Compound & Symmetry & Case & Theory & Remark & Result & expt. \\
\hline
C20H14N4 & P-1 & at 3 GPa & vdW-DF2 & - & conduction-band effective mass 1.83 mₑ & - \\
lithium actinium iron hydride LiAcFeH$_{6}$ & P3m1, no. 156 & under uniaxial strain of -1.5% in the [0001] direction, other dimensions fixed & HSE & - & theoretical lowest direct bandgap 2.811 eV; elastic strain energy 0.963 meV atom⁻¹; uniaxial stress σ (positive in tension) -1.783 GPa & - \\
KDyTe2 & R-3m, #166 & - & MACE-MPA-0 (machine-learned potential) & - & C$_{44}$ 16.99 GPa; ν$_{VRH}$ 0.255; aggregate compressional wave velocity V$_{P}$ 3.146 km/s; isotropic aggregate V$_{S}$ 1.804 km/s; Debye temperature from elastic constants 180.4 K & - \\
intermetallic Ir$_{7}$Cd & Fm$\bar{3}$m, no. 225 & - & rMS-RPBEl & - & theoretical electronic band gap 0.0 eV & - \\
zinc tin selenide ZnSnSe & R3m, no. 160 & fixed HgSnSe cell & GGA-PBEsol & - & average nearest-neighbor distance 2.760 Å; average nearest-neighbor distance at the 8-coordinate Zn site 3.640 Å & - \\
MnPt7 & Cmmm & -0.75% biaxial strain in the (001) plane & r²SCAN & - & magnetization M 0.6 μB per atom & - \\
Ca3Ga3Si2SbO14 & P321 & +1.5% biaxial strain in the (0001) plane & HSE & - & (0001) out-of-plane strain -1.067 % & - \\
Ba$_{4}$Mg$_{4}$AsP$_{3}$O$_{2}$ & Amm2, no. 38 & - & TASK & - & theoretical electronic band gap 1.4 eV & - \\
ordered Ba$_{0.75}$Sr$_{0.25}$PdTe & C2, no. 5 & (010) in-plane biaxial strain of -0.75% & r²SCAN & - & hole conductivity effective mass (directional harmonic mean) 0.453 mₑ; elastic strain energy 1.015 meV atom⁻¹; half-trace of the in-plane stress tensor (compression negative) -0.689 GPa & - \\
intermetallic FeAg$_{8}$ & I4/mmm, no. 139 & - & EAM (force field) & - & C$_{44}$ 54.88 GPa; ν$_{VRH}$ 0.355; aggregate compressional wave velocity V$_{P}$ 4.025 km/s; isotropic aggregate V$_{S}$ 1.910 km/s; Debye temperature from elastic constants 250.8 K & - \\
Pb4SnSTe4 & I4/mmm & - & r²SCAN & - & theoretical electronic band gap 0.6 eV & - \\
CoRuNi16 & C2/m & - & PBEsol+DMFT & - & maximum long-time d-shell magnetic moment in the paramagnetic phase 1.426 Bohr magnetons; highest instantaneous on-site magnetic moment of the d electrons 1.791 Bohr magnetons; effective mass enhancement 2.392 & - \\
Ga3Sc2In2N7 & I4/mmm & - & PET-OMat-S (machine-learned potential) & without LO-TO splitting & maximum zone-center phonon frequency (no LO-TO splitting) 703 cm⁻¹ & - \\
intermetallic Pt$_{2}$Al & Pmma, no. 51 & (001) in-plane biaxial strain of -1.5% & r²SCAN & - & longest Al–X distance (X = first-shell neighbor) 2.969 Å; (001) out-of-plane strain 1.411 % & - \\
intermetallic CoTi$_{3}$Cu$_{4}$ & P4mm, no. 99 & strained +1.8% in shear between [110] and [001] & GGA-PBEsol & - & density of states N(E) averaged over approximately E$_{F}$ ± 0.2 eV 1.033 states/eV per atom; elastic strain energy 0.922 meV atom⁻¹; shear stress τ 1.282 GPa & - \\
CO$_{2}$ (carbon dioxide) & P4$_{2}$/mnm, no. 136 & - & HSE06+D3 & - & threshold energy for strong absorption (10 per micrometer) 10.04 eV; R(589 nm) 3.257 %; RI at 589 nm 1.440; imaginary part of the refractive index at 589 nm 0.000; RI at 193 nm 1.556; imaginary part of the refractive index at 193 nm 0.000 & CO2 (cubic): refractive index = 1.4 (at 589 nm, solid CO2) \\